Relaxed structures from a DFT study of interstitial H near the interface of HfO2 on GaAs(110)

They can include metastable forms and reference structures, such as a clean host or a free molecule. Learned potentials proposed many of the starting structures, and made any amorphous part.

A periodic cell (As48Ga48H5Hf39O78, charge +1), relaxed in r2SCAN:
218
Lattice="11.3358 0 0 0 12.0234 0 -0.0142 0.5917 27.5038" pbc="T T T"
As 7.049 0.151 0.004
Ga 8.202 2.306 0.134
As 1.284 0.142 0.285
As 6.921 4.442 0.279
Ga 2.909 2.057 0.43
As 1.464 4.062 0.508
Ga 8.699 10.433 0.509
Ga 2.682 10.18 0.593
Ga 8.455 6.277 0.744
As 1.325 8.092 0.739
As 7.302 8.409 0.691
Ga 2.711 6.067 0.839
Ga 5.885 0.206 2.227
As 9.836 2.212 2.189
Ga 0.043 0.265 2.392
As 4.354 2.139 2.407
Ga 5.688 4.213 2.435
As 4.313 10.291 2.402
Ga 0.005 4.112 2.459
As 4.371 6.257 2.546
As 9.976 6.168 2.595
Ga 5.708 8.307 2.56
As 9.987 10.285 2.56
Ga 11.273 8.23 2.72
Ga 8.542 2.186 4.315
As 7.114 0.194 4.367
As 1.443 0.251 4.423
Ga 2.936 2.193 4.432
As 1.479 4.184 4.419
As 7.108 4.175 4.433
Ga 2.873 10.279 4.428
Ga 2.871 6.215 4.51
Ga 8.495 6.185 4.54
As 7.135 8.233 4.525
Ga 8.533 10.251 4.526
As 1.486 8.239 4.57
As 9.944 2.208 6.349
Ga 5.705 0.198 6.382
Ga 0.046 4.198 6.413
As 4.269 10.235 6.441
Ga 0.036 0.22 6.458
As 4.288 2.191 6.466
Ga 5.695 4.192 6.454
As 4.296 6.208 6.501
As 9.956 6.202 6.491
Ga 0.033 8.216 6.548
Ga 5.688 8.232 6.497
As 9.972 10.226 6.503
As 7.128 0.18 8.373
Ga 8.523 2.203 8.364
As 1.474 4.205 8.393
As 1.425 0.201 8.489
Ga 2.859 2.183 8.471
As 7.1 4.198 8.457
Ga 2.88 6.208 8.513
Ga 8.518 6.205 8.479
As 1.464 8.201 8.524
As 7.108 8.222 8.488
Ga 2.847 10.232 8.455
Ga 8.555 10.207 8.509
As 9.984 2.217 10.341
Ga 5.684 12.204 10.347
Ga 0.071 4.212 10.371
Ga 5.636 4.19 10.447
As 4.249 2.167 10.484
As 4.271 6.22 10.538
As 9.94 6.185 10.466
Ga 0.06 8.155 10.537
Ga 5.655 8.246 10.467
As 4.213 10.23 10.473
As 10.005 10.172 10.515
Ga 0.028 12.22 10.535
As 7.285 12.193 12.213
Ga 8.498 2.287 12.254
As 1.526 4.177 12.335
As 7.035 4.202 12.443
Ga 8.388 6.222 12.367
As 7.028 8.236 12.467
Ga 8.57 10.127 12.497
Ga 2.744 10.211 12.49
Ga 2.911 2.14 12.581
As 1.458 8.12 12.577
As 1.376 12.234 12.625
Ga 2.973 6.151 12.665
Ga 5.67 12.112 13.925
Ga 11.322 4.499 14.146
As 10.026 2.332 14.209
As 9.666 6.237 14.421
Ga 11.169 8.197 14.413
As 4.159 10.233 14.407
Ga 5.689 4.165 14.52
Ga 5.656 8.254 14.522
As 4.34 2.071 14.568
Ga 11.126 12.205 14.585
As 9.78 10.188 14.684
As 4.306 6.19 14.769
H 8.964 2.37 15.293
O 1.167 5.059 15.414
O 6.482 11.694 15.593
H 6.598 8.489 15.746
O 7.011 4.127 15.962
O 0.402 8.026 16.318
O 0.074 0.692 16.479
Hf 4.372 11.931 16.6
Hf 8.32 5.606 16.732
Hf 1.559 6.264 16.809
O 8.659 7.888 17.223
O 9.064 3.821 17.3
Hf 10.24 9.059 17.331
O 3.067 1.189 17.442
O 6.518 6.302 17.444
Hf 7.239 11.612 17.372
O 5.841 1.188 17.483
O 2.729 10.743 17.466
O 8.506 1.316 17.64
Hf 10.367 2.303 17.555
Hf 6.904 2.864 17.619
O 3.233 7.504 17.625
O 2.875 4.926 17.701
O 5.075 3.79 17.846
O 5.373 10.502 17.767
O 8.99 10.662 17.819
O 0.224 5.544 18.027
Hf 4.619 5.944 18.004
Hf 1.29 12.176 18.019
O 1.054 2.476 18.155
Hf 3.197 3.024 18.353
Hf 3.712 9.304 18.463
O 0.076 10.405 18.686
O 8.702 5.941 18.758
Hf 7.417 7.566 18.921
O 10.786 0.938 19.077
O 10.624 7.925 19.066
O 5.254 7.765 19.248
O 7.268 11.79 19.484
Hf 10.545 5.904 19.63
Hf 9.337 11.68 19.61
O 7.122 3.214 19.666
O 10.395 3.485 19.665
O 1.934 0.675 19.928
O 2.174 9.064 19.882
O 7.693 9.272 19.88
O 4.336 2.13 20.02
O 2.235 3.749 20.023
O 4.879 5.216 20.006
O 4.198 10.455 20.203
Hf 0.689 2.398 20.339
Hf 0.166 9.13 20.372
Hf 6.301 10.482 20.649
O 7.228 6.826 20.829
Hf 8.754 3.396 20.911
O 8.929 1.252 20.972
Hf 5.49 3.441 20.99
Hf 3.559 0.466 21.102
O 0.653 6.347 21.056
O 10.132 10.561 21.086
Hf 5.226 6.804 21.249
O 9.408 5.283 21.251
O 3.261 7.034 21.534
Hf 2.234 5.106 21.588
O 5.494 12.148 21.596
O 10.023 8.008 21.72
Hf 3.104 9.145 21.756
O 0.151 1.157 21.946
O 5.266 8.843 21.861
O 0.929 3.561 22.096
O 7.192 4.354 22.116
O 4.057 4.213 22.288
O 1.128 8.887 22.253
O 7.552 10.85 22.343
Hf 8.171 6.272 22.545
O 3.091 11.036 22.539
O 3.019 1.719 22.562
O 5.925 2.334 22.765
O 9.284 2.994 22.838
Hf 9.211 9.587 22.761
Hf 9.671 0.94 22.866
Hf 0.172 7.226 23.083
O 5.792 6.532 23.19
O 7.749 8.263 23.332
O 1.645 5.785 23.411
Hf 6.283 12.294 23.408
Hf 1.202 2.057 23.512
O 9.948 6.052 23.703
O 10.032 11.18 23.817
Hf 5.822 8.636 23.896
Hf 4.206 3.015 24.034
Hf 7.571 3.2 24.001
O 3.534 8.881 23.981
O 7.926 1.157 24.072
O 10.265 8.613 24.212
O 5.582 10.6 24.285
O 4.62 0.932 24.536
O 10.855 1.492 24.544
O 7.7 5.387 24.467
Hf 3.515 11.293 24.543
O 1.78 12.325 24.615
O 2.259 3.265 24.709
O 3.945 5.012 24.819
O 5.901 3.566 25.041
Hf 5.734 5.716 25.222
O 0.912 7.287 25.193
O -0.011 4.4 25.295
Hf 2.01 5.306 25.346
O 0.965 9.892 25.362
Hf -0.012 11.686 25.404
Hf 9.503 5.297 25.492
O 5.707 7.659 25.573
H 11.305 3.529 25.717
Hf 2.56 8.553 25.715
O 8.769 3.421 25.782
Hf 10.752 8.646 26.121
O 3.449 10.319 26.337
O 3.172 6.782 26.427
O 9.654 6.951 26.644
O 10.027 10.486 26.616
H 3.853 2.659 26.677
H 6.397 8.919 26.995

A periodic cell (As48Ga48H5Hf39O78, net moment 1 μB), relaxed in r2SCAN:
218
Lattice="11.3358 0 0 0 12.0234 0 -0.0142 0.5917 27.5038" pbc="T T T"
As 6.86 4.374 0.226
As 1.267 0.095 0.32
Ga 2.852 2.037 0.442
As 1.339 4.019 0.444
Ga 8.706 10.38 0.483
Ga 8.518 6.119 0.61
Ga 2.683 10.144 0.576
As 1.306 8.07 0.71
As 7.381 8.293 0.656
Ga 2.643 6.017 0.795
H 9.417 2.308 0.89
Ga 5.873 0.177 2.198
As 4.323 2.099 2.42
Ga 5.688 4.148 2.393
As 4.344 10.22 2.378
Ga 0.161 0.118 2.491
Ga 0.101 4.112 2.536
As 4.35 6.188 2.501
Ga 5.736 8.217 2.5
As 10.101 2.11 2.626
As 9.977 6.095 2.553
As 9.99 10.224 2.56
Ga 11.274 8.165 2.695
As 7.108 0.144 4.364
As 7.108 4.13 4.42
Ga 2.946 10.183 4.439
As 1.536 0.152 4.503
Ga 2.973 2.137 4.466
Ga 8.528 2.131 4.475
As 1.559 4.159 4.478
Ga 8.512 6.132 4.507
Ga 2.929 6.188 4.517
As 7.141 8.174 4.5
Ga 8.536 10.2 4.516
As 1.5 8.182 4.555
Ga 5.728 0.147 6.392
As 9.977 2.163 6.448
Ga 0.07 4.164 6.429
Ga 0.062 0.16 6.486
As 4.322 2.147 6.495
Ga 5.723 4.154 6.455
As 4.336 6.177 6.516
As 9.971 6.161 6.472
Ga 0.054 8.172 6.534
Ga 5.742 8.182 6.505
As 4.316 10.168 6.466
As 9.981 10.178 6.5
Ga 8.55 2.167 8.435
As 1.498 4.176 8.408
As 7.153 12.168 8.385
Ga 2.88 2.15 8.483
As 7.126 4.164 8.464
Ga 2.905 6.181 8.516
Ga 8.55 6.167 8.473
As 1.478 8.168 8.52
As 7.148 8.186 8.499
Ga 2.872 10.191 8.463
Ga 8.584 10.175 8.516
As 1.45 12.185 8.515
As 10.012 2.193 10.394
Ga 0.097 4.189 10.387
Ga 5.655 4.17 10.444
Ga 5.703 12.179 10.351
As 4.271 2.145 10.492
As 4.29 6.2 10.544
As 9.965 6.16 10.464
Ga 0.082 8.131 10.538
Ga 5.68 8.222 10.467
As 4.234 10.203 10.483
As 10.03 10.151 10.522
Ga 0.056 12.195 10.563
As 7.297 12.182 12.219
Ga 8.514 2.274 12.291
As 1.552 4.164 12.345
As 7.052 4.19 12.437
Ga 8.409 6.209 12.362
As 7.052 8.226 12.466
Ga 8.589 10.122 12.497
Ga 2.764 10.195 12.5
Ga 2.931 2.124 12.585
As 1.476 8.107 12.577
As 1.398 12.22 12.649
Ga 2.993 6.141 12.672
Ga 5.677 12.098 13.93
As 10.046 2.338 14.227
Ga 0.009 4.502 14.15
As 9.688 6.239 14.41
Ga 11.185 8.201 14.409
As 4.17 10.221 14.418
Ga 5.704 4.165 14.509
Ga 5.677 8.253 14.518
As 4.357 2.066 14.564
Ga 11.144 12.219 14.618
As 9.803 10.195 14.671
As 4.331 6.188 14.764
H 9.014 2.375 15.338
O 1.196 5.089 15.4
O 6.495 11.688 15.585
H 6.619 8.495 15.739
O 7.028 4.137 15.933
O 0.399 8.043 16.31
O 0.075 0.716 16.503
Hf 4.358 11.947 16.61
Hf 8.325 5.63 16.722
Hf 1.543 6.282 16.821
O 8.655 7.91 17.191
O 9.054 3.839 17.303
Hf 10.228 9.087 17.315
O 6.52 6.315 17.404
Hf 7.225 11.63 17.374
O 3.066 1.208 17.455
O 5.838 1.209 17.453
O 2.717 10.769 17.461
Hf 10.376 2.344 17.616
Hf 6.906 2.882 17.589
O 3.211 7.514 17.603
O 8.514 1.331 17.661
O 2.863 4.946 17.706
O 5.069 3.799 17.816
O 5.362 10.533 17.775
O 8.973 10.681 17.795
O 0.191 5.545 18.007
Hf 4.618 5.967 17.965
Hf 1.284 12.205 18.048
O 1.065 2.486 18.18
Hf 3.183 3.045 18.36
Hf 3.685 9.314 18.461
O 8.694 5.974 18.731
O 0.051 10.44 18.671
Hf 7.399 7.596 18.897
O 10.612 7.956 19.039
O 10.794 0.958 19.113
O 5.255 7.789 19.196
O 7.243 11.823 19.477
O 7.133 3.235 19.619
Hf 10.529 5.95 19.619
Hf 9.315 11.712 19.59
O 10.41 3.489 19.652
O 2.131 9.082 19.845
O 7.675 9.306 19.842
O 4.898 5.258 19.94
O 1.908 0.691 19.975
O 4.311 2.16 20.01
O 2.227 3.771 20.035
O 4.17 10.395 20.2
Hf 0.7 2.429 20.424
Hf 0.143 9.168 20.36
Hf 6.254 10.499 20.612
O 7.223 6.86 20.798
O 8.92 1.272 20.947
Hf 8.761 3.416 20.879
Hf 5.498 3.481 20.916
O 0.647 6.418 21.02
O 10.113 10.618 21.079
Hf 3.468 0.608 21.225
O 9.388 5.308 21.201
Hf 5.229 6.817 21.231
O 3.26 7.089 21.429
Hf 2.235 5.186 21.54
O 5.404 12.124 21.579
O 10.013 8.055 21.679
Hf 3.102 9.187 21.724
O 5.267 8.851 21.846
O 0.144 1.297 22.075
O 0.861 3.717 22.1
O 7.184 4.371 22.052
O 4.081 4.31 22.206
O 1.115 8.942 22.221
O 7.507 10.861 22.314
Hf 8.161 6.303 22.539
O 2.859 1.894 22.56
O 3.034 11.082 22.56
O 5.883 2.339 22.654
Hf 9.175 9.599 22.733
Hf 9.641 0.92 22.848
O 9.299 3.016 22.799
Hf 0.184 7.27 23.053
O 5.828 6.539 23.15
O 7.722 8.288 23.322
O 1.746 5.9 23.366
Hf 6.228 12.287 23.372
O 9.974 6.068 23.587
Hf 0.918 2.436 23.735
O 10.006 11.164 23.794
Hf 4.188 3.068 23.923
Hf 7.534 3.224 23.893
Hf 5.779 8.67 23.885
O 3.511 8.831 23.917
O 7.872 1.171 23.988
O 10.237 8.616 24.18
O 5.509 10.623 24.278
O 7.761 5.372 24.421
O 4.564 0.98 24.458
Hf 3.393 11.405 24.55
O 10.688 1.465 24.603
O 3.97 5.067 24.748
O 1.699 12.466 24.663
O 2.4 3.231 24.827
O 0.151 4.241 24.894
O 5.887 3.559 24.966
Hf 5.781 5.712 25.168
O 0.877 7.294 25.154
Hf 9.765 5.093 25.325
Hf 2.006 5.269 25.28
O 0.955 9.89 25.321
Hf 11.285 11.683 25.388
O 5.655 7.653 25.541
O 8.748 3.369 25.598
Hf 2.552 8.549 25.655
Hf 10.729 8.579 26.081
O 3.418 10.322 26.299
O 3.102 6.772 26.411
O 9.736 6.774 26.541
O 10.014 10.439 26.598
H 3.886 2.611 26.785
H 6.463 8.848 26.964
Ga 8.096 2.844 27.352
As 6.988 0.65 27.469

A periodic cell (As48Ga48H5Hf39O78, charge -1), relaxed in r2SCAN:
218
Lattice="11.3358 0 0 0 12.0234 0 -0.0142 0.5917 27.5038" pbc="T T T"
Ga 8.095 2.36 0.139
Ga 8.957 10.761 0.105
As 1.278 0.098 0.289
As 6.867 4.5 0.297
As 1.214 4.115 0.442
Ga 2.717 2.136 0.493
Ga 8.404 6.346 0.632
As 7.41 8.583 0.572
Ga 2.741 10.172 0.565
As 1.359 8.108 0.693
Ga 2.627 6.028 0.831
As 9.771 2.143 2.165
Ga 5.705 0.296 2.277
Ga 11.323 0.159 2.388
Ga 5.621 4.227 2.421
Ga 5.774 8.307 2.421
As 4.305 10.268 2.418
As 4.187 2.219 2.482
Ga 11.197 4.113 2.454
As 9.904 6.198 2.537
As 4.326 6.276 2.515
As 9.902 10.216 2.476
Ga 11.253 8.241 2.672
As 7.069 0.182 4.341
Ga 8.494 2.171 4.288
As 1.405 0.237 4.425
As 1.389 4.212 4.407
As 7.073 4.174 4.411
Ga 2.841 10.26 4.415
Ga 2.829 2.227 4.486
Ga 2.844 6.217 4.485
Ga 8.456 6.197 4.495
As 1.454 8.226 4.546
As 7.092 8.231 4.483
Ga 8.525 10.231 4.46
As 9.911 2.202 6.332
Ga 0.004 0.206 6.448
Ga 5.676 0.193 6.36
Ga 5.677 4.185 6.437
Ga 11.327 4.212 6.406
As 4.239 10.228 6.435
As 4.254 2.191 6.476
As 4.27 6.196 6.484
As 9.908 6.213 6.471
Ga -0.001 8.22 6.516
Ga 5.659 8.225 6.458
As 9.925 10.225 6.487
Ga 8.505 2.196 8.348
As 1.447 4.202 8.382
Ga 2.827 10.228 8.448
As 7.1 12.201 8.363
As 1.401 0.197 8.489
Ga 2.84 2.18 8.477
As 7.082 4.194 8.45
Ga 2.86 6.205 8.493
Ga 8.492 6.209 8.465
As 1.437 8.198 8.504
As 7.077 8.223 8.468
Ga 8.533 10.204 8.498
As 9.971 2.21 10.33
Ga 5.67 12.2 10.344
Ga 0.059 4.207 10.369
Ga 5.628 4.185 10.443
As 4.234 2.164 10.492
As 4.257 6.215 10.523
As 9.927 6.184 10.454
Ga 0.052 8.153 10.529
Ga 5.642 8.245 10.456
As 4.194 10.227 10.473
As 9.99 10.169 10.512
Ga 0.02 12.216 10.543
As 7.276 12.187 12.211
Ga 8.499 2.278 12.251
As 1.52 4.172 12.336
As 7.033 4.195 12.439
Ga 8.388 6.217 12.364
As 7.025 8.233 12.458
Ga 8.573 10.124 12.505
Ga 2.74 10.215 12.501
Ga 2.912 2.134 12.595
As 1.457 8.117 12.572
As 1.363 12.236 12.646
Ga 2.972 6.144 12.652
Ga 5.684 12.105 13.947
As 10.015 2.326 14.207
Ga 11.323 4.485 14.157
As 9.674 6.234 14.414
Ga 11.184 8.186 14.425
As 4.165 10.229 14.413
Ga 5.705 4.156 14.532
Ga 5.651 8.241 14.513
As 4.347 2.065 14.581
Ga 11.127 12.217 14.639
As 9.795 10.182 14.69
As 4.302 6.177 14.753
H 8.957 2.392 15.286
O 1.164 5.037 15.434
O 6.514 11.676 15.597
H 6.602 8.466 15.731
O 7.043 4.116 15.954
O 0.416 8.002 16.319
O 0.095 0.706 16.52
Hf 4.388 11.914 16.627
Hf 8.348 5.607 16.744
Hf 1.58 6.238 16.833
O 8.676 7.88 17.224
O 9.089 3.811 17.306
Hf 10.256 9.055 17.34
O 6.549 6.289 17.426
Hf 7.256 11.602 17.391
O 3.095 1.174 17.472
O 5.873 1.184 17.473
O 2.761 10.737 17.486
Hf 6.946 2.856 17.619
O 3.257 7.475 17.627
O 8.542 1.305 17.686
Hf 10.406 2.318 17.663
O 2.907 4.905 17.713
O 5.111 3.767 17.843
O 5.399 10.498 17.766
O 9.009 10.657 17.831
Hf 4.66 5.93 18.014
O 0.248 5.518 18.053
Hf 1.311 12.166 18.066
O 1.096 2.445 18.212
Hf 3.228 3.004 18.382
Hf 3.738 9.276 18.482
O 0.114 10.389 18.664
O 8.728 5.933 18.758
Hf 7.434 7.557 18.946
O 10.82 0.909 19.142
O 10.643 7.92 19.056
O 5.3 7.737 19.232
O 7.262 11.784 19.499
Hf 9.329 11.684 19.637
O 7.191 3.206 19.656
O 10.431 3.439 19.68
Hf 10.561 5.914 19.651
O 2.191 9.047 19.853
O 7.718 9.272 19.871
O 1.946 0.642 19.991
O 4.368 2.117 20.025
O 4.976 5.212 19.963
O 2.279 3.726 20.051
O 4.243 10.338 20.225
Hf 0.201 9.128 20.366
Hf 0.741 2.385 20.452
Hf 6.311 10.46 20.678
O 7.283 6.821 20.85
O 8.936 1.238 21.001
Hf 5.555 3.426 20.954
Hf 8.8 3.378 20.955
O 0.704 6.385 21.021
O 10.158 10.563 21.083
Hf 3.506 0.572 21.25
O 9.447 5.266 21.258
Hf 5.288 6.746 21.29
O 3.319 7.039 21.441
Hf 2.277 5.14 21.552
O 5.442 12.087 21.627
O 10.071 8.007 21.694
Hf 3.167 9.138 21.743
O 5.345 8.792 21.872
O 0.147 1.277 22.094
O 0.876 3.695 22.093
O 7.233 4.323 22.117
O 4.143 4.296 22.213
O 1.182 8.89 22.209
O 7.551 10.811 22.368
O 2.891 1.899 22.521
Hf 8.215 6.25 22.608
O 3.059 11.037 22.571
O 5.925 2.308 22.708
Hf 9.246 9.55 22.765
Hf 9.655 0.884 22.914
O 9.322 2.985 22.89
Hf 0.248 7.231 23.055
O 5.923 6.496 23.199
O 1.78 5.838 23.374
O 7.812 8.24 23.399
Hf 6.214 12.257 23.445
O 10.02 6.064 23.671
Hf 0.923 2.421 23.759
O 10.058 11.125 23.803
Hf 4.22 3.03 23.933
O 3.606 8.744 23.899
Hf 5.846 8.652 23.913
Hf 7.584 3.17 24.027
O 7.884 1.122 24.062
O 10.409 8.618 24.172
O 5.51 10.584 24.305
O 4.527 0.935 24.462
O 7.819 5.308 24.497
O 1.75 0.553 24.625
O 10.715 1.423 24.626
Hf 3.301 11.323 24.589
O 4.014 5.052 24.736
O 2.431 3.228 24.807
O 0.178 4.208 24.916
O 5.9 3.528 25.019
O 1.034 7.301 25.147
O 1.374 10.037 25.129
Hf 5.806 5.685 25.216
Hf 2.058 5.239 25.298
Hf 9.805 5.053 25.416
Hf 0.061 11.618 25.359
O 5.599 7.632 25.559
Hf 2.758 8.512 25.701
O 8.782 3.352 25.81
Hf 10.861 8.402 26.087
O 3.616 10.268 26.377
O 3.168 6.684 26.469
O 10.362 10.239 26.527
O 9.722 6.779 26.573
H 3.742 2.882 26.839
H 6.397 8.974 26.968
H 5.357 2.077 27.283
As 6.519 1.088 27.462

A periodic cell (As48Ga48H5Hf39O78, charge -1), relaxed in r2SCAN:
218
Lattice="11.3358 0 0 0 12.0234 0 -0.0142 0.5917 27.5038" pbc="T T T"
As 6.964 0.016 0.014
As 7.025 4.204 0.225
As 1.344 0.082 0.363
As 1.377 4.03 0.44
Ga 2.886 2.039 0.456
Ga 8.609 10.316 0.518
Ga 8.461 6.087 0.615
Ga 2.708 10.13 0.607
As 1.298 8.077 0.74
As 7.329 8.246 0.696
Ga 2.645 6.042 0.806
Ga 5.839 0.175 2.217
As 9.871 2.114 2.191
Ga 5.751 4.165 2.308
Ga 0.075 0.2 2.437
As 4.341 2.13 2.428
Ga 11.323 4.064 2.435
As 4.342 10.202 2.41
As 9.952 6.112 2.541
As 4.348 6.168 2.505
Ga 5.716 8.196 2.539
As 9.965 10.243 2.553
Ga 11.241 8.181 2.702
Ga 8.529 2.136 4.279
As 7.096 0.148 4.358
Ga 2.939 2.149 4.436
As 1.469 4.131 4.406
As 7.096 4.13 4.392
Ga 2.889 10.201 4.42
As 1.474 0.18 4.459
Ga 8.503 6.123 4.5
Ga 2.872 6.158 4.474
As 7.136 8.169 4.521
Ga 8.52 10.203 4.508
As 1.473 8.18 4.555
As 9.94 2.163 6.33
Ga 5.704 0.16 6.373
Ga 0.042 4.155 6.396
Ga 5.706 4.154 6.422
As 4.277 10.185 6.445
Ga 0.039 0.175 6.46
As 4.29 2.156 6.474
As 4.293 6.165 6.482
As 9.954 6.161 6.473
Ga 0.033 8.175 6.532
Ga 5.695 8.183 6.486
As 9.964 10.185 6.497
Ga 8.528 2.173 8.347
As 1.47 4.176 8.388
As 7.101 4.169 8.443
As 7.126 12.175 8.373
Ga 2.862 2.156 8.47
Ga 2.883 6.178 8.495
Ga 8.524 6.173 8.463
As 1.461 8.172 8.52
As 7.111 8.19 8.487
Ga 2.85 10.201 8.452
Ga 8.556 10.178 8.502
As 1.424 12.195 8.501
As 9.982 2.199 10.336
Ga 5.686 12.187 10.348
Ga 0.073 4.194 10.371
Ga 5.642 4.174 10.437
As 4.249 2.152 10.488
As 4.27 6.203 10.527
As 9.94 6.168 10.461
Ga 0.063 8.139 10.537
Ga 5.658 8.229 10.463
As 4.21 10.213 10.479
As 10.004 10.157 10.516
Ga 0.031 12.205 10.547
As 7.279 12.189 12.221
Ga 8.501 2.281 12.254
As 1.525 4.174 12.341
As 7.034 4.196 12.439
Ga 8.392 6.216 12.366
As 7.031 8.234 12.466
Ga 8.575 10.127 12.502
Ga 2.743 10.21 12.501
Ga 2.913 2.134 12.584
As 1.456 8.117 12.582
As 1.369 12.234 12.647
Ga 2.976 6.149 12.657
Ga 5.669 12.111 13.944
As 10.019 2.348 14.208
Ga 11.325 4.51 14.158
As 9.666 6.248 14.421
Ga 11.17 8.207 14.429
As 4.154 10.235 14.42
Ga 5.689 4.174 14.524
Ga 5.65 8.255 14.517
As 4.339 2.074 14.569
Ga 11.12 12.234 14.632
As 9.787 10.201 14.684
As 4.298 6.194 14.758
H 8.965 2.401 15.295
O 1.162 5.084 15.428
O 6.478 11.697 15.605
H 6.599 8.486 15.734
O 7.009 4.147 15.953
O 0.384 8.046 16.33
O 0.063 0.735 16.514
Hf 4.346 11.948 16.627
Hf 8.308 5.645 16.745
Hf 1.539 6.281 16.842
O 8.642 7.915 17.218
O 9.047 3.849 17.308
Hf 10.216 9.09 17.349
O 6.504 6.323 17.43
Hf 7.212 11.64 17.399
O 3.057 1.216 17.466
O 5.825 1.221 17.471
O 2.706 10.774 17.487
Hf 10.366 2.359 17.641
Hf 6.896 2.893 17.617
O 3.204 7.518 17.636
O 8.501 1.343 17.681
O 2.861 4.949 17.725
O 5.062 3.811 17.838
O 5.345 10.539 17.783
O 8.96 10.69 17.809
O 0.193 5.564 18.043
Hf 4.613 5.973 18.02
Hf 1.273 12.215 18.066
O 1.058 2.499 18.194
Hf 3.188 3.046 18.387
Hf 3.677 9.319 18.498
O 0.032 10.454 18.701
O 8.685 5.977 18.752
Hf 7.387 7.599 18.939
O 10.788 0.966 19.125
O 10.602 7.971 19.071
O 5.252 7.794 19.225
O 7.227 11.817 19.498
O 7.121 3.248 19.648
Hf 9.308 11.72 19.615
O 10.396 3.501 19.666
Hf 10.519 5.962 19.652
O 2.122 9.101 19.877
O 7.677 9.311 19.869
O 1.916 0.707 19.98
O 4.319 2.165 20.039
O 4.902 5.26 19.977
O 2.236 3.776 20.055
O 4.177 10.394 20.233
Hf 0.694 2.444 20.431
Hf 0.134 9.184 20.403
Hf 6.259 10.499 20.665
O 7.221 6.859 20.834
O 8.911 1.28 20.947
Hf 8.749 3.428 20.916
Hf 5.503 3.477 20.975
O 0.643 6.423 21.04
O 10.112 10.654 21.126
O 9.378 5.321 21.234
Hf 3.465 0.613 21.251
Hf 5.234 6.807 21.295
O 3.261 7.094 21.437
Hf 2.236 5.201 21.558
O 5.394 12.122 21.622
O 10.025 8.087 21.703
Hf 3.104 9.19 21.765
O 5.269 8.843 21.882
O 0.153 1.3 22.059
O 0.852 3.733 22.1
O 7.187 4.365 22.106
O 4.085 4.328 22.247
O 1.119 8.943 22.253
O 7.506 10.877 22.342
O 2.863 1.899 22.587
Hf 8.141 6.295 22.598
O 3.016 11.093 22.59
O 5.887 2.336 22.696
Hf 9.655 0.903 22.846
O 9.29 3.002 22.813
Hf 9.175 9.616 22.787
Hf 0.172 7.272 23.086
O 5.86 6.524 23.192
O 1.76 5.912 23.38
O 7.718 8.298 23.355
Hf 6.218 12.285 23.422
O 9.958 6.079 23.627
Hf 0.932 2.45 23.729
Hf 5.765 8.657 23.937
O 3.499 8.808 23.937
O 9.966 11.188 23.867
O 7.881 1.153 24.027
Hf 4.207 3.088 23.972
Hf 7.583 3.198 23.993
O 10.24 8.624 24.201
O 5.495 10.617 24.3
O 4.548 0.993 24.499
O 10.683 1.519 24.545
O 7.787 5.338 24.491
Hf 3.328 11.462 24.584
O 1.643 12.506 24.712
O 2.4 3.262 24.827
O 4.007 5.069 24.838
O 0.161 4.28 24.916
O 5.907 3.533 25.005
O 0.873 7.322 25.154
Hf 2.021 5.299 25.302
Hf 5.831 5.677 25.299
Hf 9.778 5.111 25.394
O 0.896 9.965 25.419
Hf 11.177 11.82 25.544
O 5.693 7.631 25.583
O 8.833 3.334 25.7
Hf 2.5 8.594 25.669
Hf 10.71 8.631 26.112
O 3.412 10.348 26.305
O 3.091 6.833 26.425
O 9.745 6.808 26.573
O 9.924 10.421 26.645
H 9.967 1.134 26.842
H 3.898 2.625 26.779
H 6.389 8.848 27.024
Ga 8.753 2.233 27.351
